Calculated properties

compound	symmetry	system	method	remark	result
LiRh2As	Fm-3m	-	phonons alone in r2SCAN, at 300 K	-	electronic mean free path ℓ at T = 300 K calculated with r²SCAN 16.2 nm
Bi3LuO6	#146	(0001) face	r²SCAN	-	specific surface energy 0.3 J/m2
Ti2PbBaO6	#186	-	r2SCANh, of the electrons alone, at long wavelengths	-	n 2.333; n_max − n_min 0.110
ZrHgHSCl	#156	-	r2SCAN+rVV10	-	bulk modulus B 36 GPa
V2Nb3Al10Li5N20	#4	-	r²SCAN	-	bulk modulus B 142 GPa
Hg2Si3S8	#81	-	r2SCAN+rVV10	-	modulus of rigidity (G) 17 GPa; E-modulus 46 GPa
tetragonal InAgSe2	-	-	r2SCAN+rVV10	-	magnetic moment 0.0 μB per atom
LiW2O4IBr4	P-1	(100) surface	r2SCAN+rVV10	-	specific surface energy 0.1 J/m2
CrLi3F6	#33	-	HSE06	-	formation enthalpy -3.1 eV/atom
Al5BO5	#143	(11-22) face	r²SCAN	may be polar	specific surface energy 1.6 J/m2
Ba4As3	#220	-	LDA	-	formation enthalpy -1.1 eV/atom
Sn2Sb	#166	(0001) face	r2SCAN+rVV10	-	VBM depth below vacuum 5.0 eV
Sr3BN3	#123	-	HSE06	-	theoretical energy band gap 1.3 eV
PbSiF6	#15	-	DD-RSH-CAM with spin-orbit coupling	-	theoretical energy band gap 9.3 eV
NiPtO3	R3c	-	r2SCAN+U	-	modulus of rigidity (G) 97 GPa; E-modulus 254 GPa
ordered Mg0.875Cd0.0625Zn0.0625O	#123	-	r²SCAN	-	formation enthalpy -2.7 eV/atom
Cs6Cr7Te10	Amm2	-	r²SCAN	-	crystallographic density Dx 4.62 g cm⁻³; formation energy with respect to competing phases 11 meV atom⁻¹; cohesive energy 2.98 eV/atom
SrErNiH5	P21/m	-	r²SCAN	-	cell volume per atom 11 Å3/atom
Fe2MgAs2	#115	-	r²SCAN	-	formation enthalpy -0.2 eV/atom
CrAl3Ca4SiBO14	#1	-	r2SCAN+U, with HSE06's ε∞	-	static k value 10
Bi2Mg5Sb8	#98	temperature: 900, bands: hse06, doping: 19	Boltzmann transport with scattering in proportion to the density of states (r2SCAN's bands fitted to HSE06's, with spin-orbit coupling)	-	thermoelectric power for 10¹⁹ electrons/cm³ at 900 K in the DOS scattering model -369 μV K⁻¹; thermoelectric power for 10¹⁹ holes/cm³ at 900 K in the DOS scattering model 427 μV K⁻¹
Y13Li3O10N6	#123	compare: mixture	PBEsol	-	V_PBEsol 13.26 Å3/atom; E_f (PBEsol) -2.590 eV/atom
Y4MgAg3	Im-3m	-	r2SCAN+rVV10	-	magnetic moment 0.0 μB per atom
BiYO4	#13	-	perturbation theory (r2SCAN)	-	high-frequency dielectric constant used as input to AMSET 5.5